DFT results

compound, case, method, remark, "final-state energy on the reaction path, measured from the unreacted neutral dangling bond and isolated H₂O [eV]"
silicon dangling bond with two O back-bonds and one Si back-bond near the SiO₂/Si(110) interface, "1.4 Å into the amorphous SiO2 from interface 1, total charge 0, reaction: Si• + H2O → Si-OH + H", HISS, "one path at one site in one model; the released atom ends up bonded, not free; an end point may not be fully relaxed; not checked against measurements", -0.68